Formula & Space group & Method & Average of the 2 shortest interatomic distances from the Zn site [Å] \\
\hline
H$_2$ZnF$_4$ & C2/m & rev-vdW-DF2 & 1.989 \\